First-principles data

When a neutral vacant La site (VLa) (12-fold site) in La₂Ni₃Ga₂ in P2₁/m, monoclinic (28-atom supercell) is calculated with optPBE-vdW, the density of electronic states g(E) within roughly 0.4 eV on either side of the Fermi level is 0.655 states/eV per atom.
When MnFe7Pt3Ni3 in P4mm is calculated with SevenNet-0 (machine-learned potential) (remark: doubtful: the cell is unstable against strain in DFT), the bulk modulus is 185 GPa.